With HSE06 on r2SCAN geometries, we obtain for an In atom (bonded to 5 O; 3.66 Å from the defect) at interstitial H (charge -1; as a hydroxyl; nearest metals In at 2.6 Å, Ga at 2.6 Å, Ga at 3.1 Å, In at 3.3 Å and Ga at 3.4 Å) in reduced-density amorphous InGaZnO4 (ρ = 5.53 g cm⁻³) (remark: such values missed their lab check, which had only other elements; a learned potential made the glass; metals trap two of the electrons, and in HSE06 such forms are almost never as stable as charge +1) a C_Q(¹¹⁵In) of -214 MHz.